Calculated properties

compound, system, functional, remark, result
"amorphous Si2N2O with 1.7 NH2, 3.4 OH and 3.4 NH per nm²", "etch step (*N)(*O)2Si(NH2) + HCl(g) → (*N)(*O)2SiCl + NH3(g) (HCl replacing NH2), at the Si that starts bonded to O at 1.63, O at 1.64, N at 1.71 and N at 1.72 Å, whose 1.71 Å bond breaks, 1.18 nm² cell", HSE06-D3(BJ)//r2SCAN+rVV10, "its edge-sharing tetrahedra may be unusually reactive; one patch of a glass that a learned potential made; one site of one small amorphous model; the surface is metastable, as it has a lower form", "calculated thin-slab band gap including surface states after the reaction step and removal of any gaseous product 5.27 eV; slab HOMO energy vs. vacuum after reaction, with any gas-phase product removed -6.68 eV; slab LUMO energy vs. vacuum after reaction, with any gas-phase product removed -1.40 eV"
(110)-oriented germanium in which every top surface atom carries one H atom, "etch step (*Ge)Ge(OH)3 + H2O(g) + NH3(g) → *GeH + Ge(OH)4(g) + NH3(g) (H2O breaking the last Ge-Ge back bond, with NH3 as the proton's relay; once the site has reacted with 2 H2O), lateral cell size: 1.36 nm²", HSE06-D3(BJ)//r2SCAN+rVV10, "its k-points omit Γ, so the gap may be too wide", "calculated HOMO–LUMO gap of the thin slab before the step, including surface states 2.11 eV; vacuum-aligned HOMO level of the starting slab -5.07 eV; energy of the lowest unoccupied state of the initial slab, referenced to vacuum -2.96 eV"
Si(100)-2×1 slab with the dangling bond of every dimer atom saturated by one H, "reaction Si-H* + GaMe3 → Si-Me* + GaHMe2 (ligand's swap with surface hydrogen), computational cell spanning 1.18 nm^2", HSE06-D3(BJ)//r2SCAN+rVV10, "its k-points omit Γ, so the gap may be too wide", calculated HOMO–LUMO gap of the thin slab before reaction (including surface states) 2.12 eV; vacuum-referenced highest occupied level of the unreacted slab -5.50 eV; E_LUMO of the slab vs. vacuum (before the step) -3.38 eV; calculated transition-state bandgap of the thin slab with surface states included 2.09 eV; calculated thin-slab band gap including surface states after the reaction and removal of any gaseous product 2.11 eV; energy of the slab's highest occupied state with respect to vacuum after reaction and desorption of any gaseous byproduct -5.34 eV
fully dehydroxylated α-quartz SiO2(0001) surface terminated by siloxane bridges, "reaction AlMe3 → AlMe2* + Me* (dissociative adsorption), computational cell spanning 1.44 nm^2", HSE06-D3(BJ)//r2SCAN+rVV10, another bond may react more easily; may be largely strain; one edge is a state of the slab's back, calculated post-reaction bandgap of the thin slab with surface states included and the products still adsorbed 5.75 eV
(0001)-oriented β-Si3N4 covered by NH2 and NH species at respective areal densities of 6.0 and 6.0 per nm², "etch step (*N)2(*NH)Zr(NH2) + HF(g) + H2O(g) → (*N)2(*NH)ZrF + H2O(g) + NH3(g) (HF replacing NH2, with H2O as the proton's relay; Zr in place of the reacting Si atom; the site also has a dative bond to *NH), lateral cell size: 1.50 nm²", HSE06-D3(BJ)//r2SCAN+rVV10, -, "calculated HOMO–LUMO gap of the thin slab before the step, including surface states 4.14 eV; vacuum-aligned HOMO level of the starting slab -4.87 eV; energy of the lowest unoccupied state of the initial slab, referenced to vacuum -0.73 eV; calculated thin-slab band gap including surface states after the reaction step and removal of any gaseous product 4.34 eV; slab HOMO energy vs. vacuum after reaction, with any gas-phase product removed -5.14 eV; slab LUMO energy vs. vacuum after reaction, with any gas-phase product removed -0.80 eV"
"chlorinated α-Al2O3(0001), with 5.1 terminal Cl and 5.1 bridging OH per nm²", "reaction O-H* + BCl3 → O-BCl2* + HCl (first ligand exchange), 1.37 nm² cell", HSE06-D3(BJ)//r2SCAN+rVV10, -, calculated HOMO–LUMO gap of the thin slab before reaction (including surface states) 6.88 eV; vacuum-referenced highest occupied level of the unreacted slab -9.46 eV; E_LUMO of the slab vs. vacuum (before the step) -2.58 eV
hydrogen-passivated Si0.5Ge0.5(100)-2×1 surface with a single H bonded to every dimer atom, "etch step (*Ge)2(*SiH)Ge• + HBr(g) → (*Ge)2(*SiH)GeBr + H(g) (the dangling bond taking Br from HBr), lateral cell size: 1.22 nm²", HSE06-D3(BJ)//r2SCAN+rVV10, "its k-points omit Γ, so the gap may be too wide; one random arrangement of the alloy", "calculated HOMO–LUMO gap of the thin slab before the step, including surface states 1.24 eV; vacuum-aligned HOMO level of the starting slab -5.15 eV; energy of the lowest unoccupied state of the initial slab, referenced to vacuum -3.92 eV; calculated thin-slab band gap including surface states after the reaction step and removal of any gaseous product 2.05 eV; slab HOMO energy vs. vacuum after reaction, with any gas-phase product removed -5.59 eV; slab LUMO energy vs. vacuum after reaction, with any gas-phase product removed -3.54 eV"
"hydroxylated monoclinic ZrO2(001), with 7.5 bridging OH per nm²", "reaction O-H* + ZnEt2 → O-ZnEt* + C2H6 (first ligand exchange), computational cell spanning 1.07 nm^2", r2SCAN+rVV10, -, calculated HOMO–LUMO gap of the thin slab before reaction (including surface states) 4.39 eV; calculated transition-state bandgap of the thin slab with surface states included 2.96 eV; calculated thin-slab band gap including surface states after the reaction and removal of any gaseous product 3.14 eV